DFT results

Br4SrZn (I4_1/a, No. 88) was studied in r2SCAN+rVV10, where its net spin moment equals 0.0 μB per atom.
cesium dibromoiodate(I) (CsIBr2) (R-3m, No. 166) was studied in r2SCAN+rVV10, where its heat of formation equals -1.1 eV atom⁻¹.